A (010)-oriented surface of TiZrHfN₃ (Imm2) (4.4 Å film) was studied in r²SCAN+SOC, where its work function equals 2.58 eV.